Within ωB97M-V/C-PCM//B3LYP-D4, Ge–O bond cleavage in Ge(OH)F₂-OGe(OH)₃ (a cluster model of GeO₂) by F⁻ in aqueous solution (extra explicit waters: 3, etchant: 1 M, mechanism: associative) (remark: this method missed its lab check) is found to have a Gibbs free energy of activation ΔG‡ at 25 °C for the greatest climb from the reactants or any previously reached minimum of 30.9 kJ mol⁻¹ and a log10 of the Eyring rate constant per bond (s⁻¹) at 25 °C and 1 M etchant of 7.4.
Within r2SCAN with half a core hole, an O atom (neighbours Ga at 1.78 Å (which has 4 O), Zn at 1.87 Å (4 O), Zn at 1.96 Å (4 O)) in amorphous In-Ga-Zn-O (In:Ga:Zn = 1:3:2) (defect-free quenched configuration #3, spectral broadening 1 eV, measured ZnO peak used as the energy calibration standard) (remark: such values missed their lab check; a learned potential made the glass) is found to have an oxygen K-edge XAS onset (0.25 Mb cross-section threshold) of 532.25 eV, an O K-edge absorption centroid position in the 528–548 eV window of 539.20 eV, an O K-edge NEXAFS peak position (1st of 4) of 534.6 eV, a position of the 2nd of 4 oxygen K-edge absorption peaks of 537.1 eV, an O K-edge photoabsorption peak location (no. 3 of 4) of 538.8 eV and an O K-edge XAS peak position (4th of 4 peaks) of 541.4 eV.
Within RPBE + defect scattering theory, interstitial Cl in Cu2Al3 (space group P-3m1) (remark: not checked against measurements; another form has nearly the same energy) is found to have an orientationally averaged specific residual resistivity (dilute limit) of 13.5 μΩ cm per at.%.
the reaction Ir(EtCp)(cod)* → Ir(cod)* + (EtCp)* on Ir(111) precovered with 3.7 NH per nm² (1.61 nm² cell, cod: 1,5-cyclooctadiene) was studied in RPBE//rev-vdW-DF2 (remark: the search may have missed a lower arrangement of the layer; any barrier to entering the layer is left out; the saddle is mainly another motion than the bond's breaking), where its apparent activation barrier, referenced to the gas-phase reactant equals 2.35 eV.
The reaction O-H* + MoOCl4 → O-MoOCl3* + HCl at a full inhibitor layer of acetic acid (bound by AcOH + OH* → C2H3O2* + H2O; 5.4 per nm²), less one molecule per cell, on amorphous Al₂O₃ film surface with an areal OH density of 7.2/nm² (1.11 nm² surface unit cell) was studied in r2SCAN+rVV10 (remark: not checked against measurements; a surface atom is drawn up, over an unknown barrier; one patch of a glass that a learned potential made; the reference layer relaxed to a lower form; the slab has a lower form), where its reaction energy from the separated reactants to the adsorbed products equals 0.40 eV and its ΔE_rxn (separated reactants → separated products) equals 0.63 eV.
Within r2SCAN + spin-orbit coupling, Pd₂Al (space group Pnma, no. 62) (after r2SCAN structural relaxation, unit cell with b < a < c) is found to have a Sharvin conductance per unit area through the (111) plane of 0.592 ×10¹⁵ S/m².
In,Nb-codoped polar orthorhombic ZrO₂ (Pca2₁) with 12.5% In and 12.5% Nb on the cation sites (zero pressure, single Zr₂₄In₄Nb₄O₆₄ SQS realization, uniform (no nucleation or domain walls) switching through the tetragonal phase) was studied in r²SCAN (remark: not checked against measurements), where its ferroelectric switching energy barrier equals 33.7 meV per formula unit, its end-point energy difference of the switching path (final minus initial) at fixed dopant arrangement equals -0.1 meV per formula unit and its spontaneous polarisation along c, taken as half the switched charge equals 49.4 μC/cm².
An O atom (bonded to 1 In, 1 Ga and 1 Zn; 3.17 Å from the defect) at interstitial H (charge +1; as a hydroxyl; nearest metals Zn at 2.5 Å, Zn at 2.7 Å, Zn at 2.8 Å, In at 2.9 Å and Ga at 3.6 Å) in amorphous In-Ga-Zn-O (In:Ga:Zn = 4:2:3) was studied in HSE06 on r2SCAN geometries (remark: such values missed their lab check; a learned potential made the glass), where its ¹⁷O C_Q equals 4.51 MHz.
Within LAK on r2SCAN geometries, an O atom (bonded to 1 In, 1 Ga and 1 Zn at 1.83 to 2.11 Å) in amorphous In-Ga-Zn oxide (In:Ga:Zn = 1:4:1) (defect-free, quenched sample 1) (remark: such values missed their lab check; a learned potential made the glass) is found to have a ¹⁷O C_Q of 4.82 MHz.
Within ωB97M-V/SMD//B3LYP-D4, the solution-phase reaction Zr(OH)₃(OZr(OH)₃) + H₂SO₄ = Zr(OH)₃(OS(O)₂(OH)) + Zr(OH)₄ (as written, in water) (in pure water, 1 M undissociated molecules, continuum solvation only) (remark: checked against only a few measurements) is found to have a ΔrG(25 °C) of -33.4 kJ mol⁻¹ and an electronic reaction energy ΔE of -26.9 kJ mol⁻¹.
Within GGA-PBEsol, the band of the O-H stretch of hydrogen-bonded OH bonded to Si (the higher in wavenumber of 2 such; one mode per cell) at the reacting site after the step O-H* + Hf(MeCp)2Me(OMe) → O-Hf(MeCp)2(OMe)* + CH4 on α-cristobalite SiO2(101) with 4.9 single silanols per nm² (1.6 nm² cell) (remark: not checked against measurements; the product may have lower forms) is found to have an absolute IR intensity A per cell (E-field perpendicular to the surface) of 550 km/mol.
interstitial oxygen in a stack of amorphous HfO₂ sandwiched between Pt(111) electrodes (1.7 Å from the terminating plane of the electrode at interface 1, density per area 9.9×10¹³ cm⁻²) was studied in LAK (remark: one site in one model; the defect moves or rebonds away from this site; run without spin), where its number of electrons transferred from the defect to the electrode (Bader) equals -0.95 and its charge state of the O atom by Bader charge partitioning equals -1.23 e.